{"formula": "rh-In2O3", "xc": "optB88-vdW", "calculated smallest direct gap [eV]": 1.092, "experimental value": "In2O3 (cubic, Ia-3): band gap 2.8 eV"}